Computed values

an O vacancy with 2 N in place of 2 O beside it near the interface of amorphous SiO2 on amorphous InGaZnO4 (model 2), 1.3 Å into the amorphous InGaZnO4 from interface 2 by hybrid DFT (HSE06) (remark: one site in one model; a lower structure may be missing; the defect moves or rebonds away from this site; includes a wider rearrangement of the stack; an unsure charge correction; not checked against measurements) → passivation reaction energy (negative if exothermic) exchanging atoms with N2 molecules and O2 molecules (Fermi level at mid-gap of amorphous InGaZnO4) 5.76 eV
O vacancy with 2 of its neighboring O swapped for 2 N, near the a-HfO$_2$/a-In$_2$O$_3$ interface, z = 5.4 Å into amorphous HfO$_2$, with z = 0 at interface 1 by DFT (r2SCAN) (remark: one site in one model; a nearby site is lower; a lower state of another sort isn't counted; a lower structure may be missing; involves a charge at which two N have bonded as N2 or its anion; the defect moves or rebonds away from this site; an unsure charge correction; not checked against measurements) → passivation reaction energy (negative if exothermic) exchanging atoms with N2 molecules and O2 molecules (Fermi level at mid-gap of amorphous In2O3) 3.72 eV